Computed values

According to GGA-PBEsol, orthorhombic Ni8IrCoNb2 (Pmn2_1) (2/2 SL) has a formation energy of -0.22 eV/atom. At the MVS level, rock-salt SrO (Fm-3m) shows an electron effective mass of 0.51 m_e. In experiments on it, the electron mass is 0.77 m_e (polaron, Hall mobility). According to BEEF-vdW, orthorhombic Ir7CoFe4 (Cmmm) (remark: not the ground state) has a magnetic moment of 0.76 μB/atom. At the MACE-MPA-0 (machine-learned potential) level, BaSrO4 (P-1) (2 + 2 superlattice) shows a shear modulus (Hill average) of 36.17 GPa, a Young's modulus (Hill average) of 93.10 GPa, a Poisson's ratio (Hill average) of 0.287, a longitudinal speed of sound in a polycrystal of 4.975 km/s, a transverse speed of sound in a polycrystal of 2.720 km/s and an elastic Debye temperature of 355.7 K. According to GGA-PBEsol, 2H delafossite AlAuO2 has a volume of 10.8 Å³/atom. According to GGA-PBEsol, Cs2CaMgSb2 (P-4m2) has a formation energy of -0.72 eV/atom. According to WC, orthorhombic Ga2Co2Sr (Fddd) (remark: doubtful: it includes the strain energy of another functional's geometry) has a formation energy of -0.23 eV/atom. According to MS-PBEl, orthorhombic Ni2W (Cmcm) has a density of states within about 0.4 eV of the Fermi level of 0.685 states/eV per atom. At the LDA level, orthorhombic BiAu4In2Sb (Amm2) (1/1 SL) shows a density of states within about 0.4 eV of the Fermi level of 0.392 states/eV per atom. According to r²SCAN, tetragonal NiMnSe2 (P-4m2) has a density of states within about 0.4 eV of the Fermi level of 0.666 states/eV per atom. At the GGA-PBEsol level, cubic GaPd (Pm-3m) shows a Poisson's ratio (Hill average) of 0.412, a longitudinal speed of sound in a polycrystal of 4.430 km/s, a transverse speed of sound in a polycrystal of 1.713 km/s and an elastic Debye temperature of 237.8 K. At the HSE level, trigonal BaSi2 (P-3m1) (remark: doubtful: it includes the strain energy of another functional's geometry) shows a formation energy of -0.37 eV/atom. In the lab, BaSi2 (Pnma) shows a formation enthalpy of -36.6 kcal/mol, or -0.529 eV/atom (298 K). According to optB88-vdW, orthorhombic NiNbGe (Pnma) (remark: doubtful: it includes the strain energy of another functional's geometry) has a formation energy of -0.42 eV/atom. At the PBEsol+DMFT level, tetragonal Pd2CaSiP (I4mm) shows a largest lasting moment of a d shell in the paramagnet of 0.006 μB, a largest instantaneous moment of a d shell of 0.703 μB and a mass enhancement of the quasiparticles of 1.015. According to TPSS, A-type Lu2O3 (P-3m1) has an electron effective mass of 0.29 m_e. According to GGA-PBEsol, Cr2Co2SiGe (P-6m2) (1 + 1 superlattice) has a magnetic moment of 0.68 μB/atom. At the r²SCAN level, triclinic AgLi3H4Se2S2 (P1) (1/1 SL) shows a hole mass (harmonic mean over directions) of 0.881 m_e. At the SevenNet-l3i5 (machine-learned potential) level, Sc2AuCd (P4/mmm) shows a formation energy of -0.56 eV/atom. At the r²SCAN level, K2InGaS4 (C2) (1 + 1 superlattice) shows a formation energy of -1.11 eV/atom. According to GGA-PBEsol, half-Heusler PtYbSb has a formation energy of -0.97 eV/atom. According to HSE, tetragonal ordered Sn0.5Si0.5O2 (I-4m2) has a hole mass (harmonic mean over directions) of 2.639 m_e. At the GGA-PBEsol level, monoclinic PtNiFe2V (P2/m) (1/1 SL) (remark: doubtful) shows a mean distance from Pt to its 12 nearest neighbours of 2.610 Å and a mean distance from Ni to its 12 nearest neighbours of 2.550 Å. At the HSE level, orthorhombic Ba4SeSTe2 (Pmm2) shows a lattice constant a of 4.758 Å, a lattice constant b of 6.826 Å, a lattice constant c of 9.624 Å, a density of 4.864 g/cm³, a mean distance to the nearest neighbour of 3.303 Å and a mean distance from Ba to its 6 nearest neighbours of 3.395 Å. According to PET-OMAD-S (machine-learned potential), trigonal Al2Pd4NbTi (P-3m1) (2/2 SL) has a bulk modulus of 165 GPa. According to r2SCAN+D4, orthorhombic GaAlSe3 (Pmm2) (1/1 SL) has a hole mass (harmonic mean over directions) of 0.801 m_e. At the r2SCAN+D3(BJ)-ATM level, orthorhombic La6LuYO2 (Pmma) (2/2 SL) shows a volume of 27.4 Å³/atom. At the mTASK level, rhombohedral ZnSiO3 (zinc metasilicate) (R3c) shows a hole mass (harmonic mean over directions) of 1.867 m_e and a median energy of the optical transitions of 14.90 eV. At the GGA-PBEsol level, monoclinic BiK2SbS2Te2 (Pm) (3/3 SL) shows a density of 4.969 g/cm³, a mean distance to the nearest neighbour of 2.925 Å, a lattice constant a of 8.083 Å, a lattice constant b of 4.273 Å, a lattice constant c of 21.17 Å and a β of the conventional cell of 93.09 °. At the HSE level, tetragonal BiTaTi (P4/nmm) shows a formation energy of 0.03 eV/atom. According to SevenNet-l3i5 (machine-learned potential), monoclinic HgZnBa2O4 (P2/m) (1/1 SL) has a shear modulus (Hill average) of 11.97 GPa, a Young's modulus (Hill average) of 32.86 GPa, a Poisson's ratio (Hill average) of 0.372, a longitudinal speed of sound in a polycrystal of 3.365 km/s, a transverse speed of sound in a polycrystal of 1.520 km/s and an elastic Debye temperature of 176.4 K. According to SCAN, V4Cr (R-3m) (remark: doubtful: it includes the strain energy of another functional's geometry) has a formation energy of -0.04 eV/atom. At the LDA level, tetragonal Cu2AgI4 (P-42m) shows a density of states within about 0.4 eV of the Fermi level of 0.776 states/eV per atom.